Compound & Symmetry & System & Functional & Result \\
\hline
Co₃Cu₃Al₂ & R3̄m, No. 166 & - & SevenNet-l3i5 (machine-learned potential) & lowest optical phonon frequency at Γ (imaginary shown as negative) 102.0 cm-1 \\
zirconium orthogermanate (ZrGeO₄) & P4̄2₁m, No. 113 & - & PBEsol & lowest optical phonon frequency at Γ (imaginary shown as negative) 74.78 cm-1; direction-averaged optical dielectric constant 4.981; n∞ (orientational average) 2.232; birefringence (ne − no) 0.123 \\
antiperovskite Sr3SnO & Pm-3m & -2% uniaxial strain along [110] & PET-MAD-S 1.6 (machine-learned potential) & lowest optical phonon frequency at Γ (imaginary shown as negative) 87.34 cm-1 \\
ordered PbS₀.₇₅Se₀.₂₅ & R3̄m, No. 166 & -2.4% uniaxial strain along [0001] & PBE & lowest optical phonon frequency at Γ (imaginary shown as negative) 28.62 cm-1 \\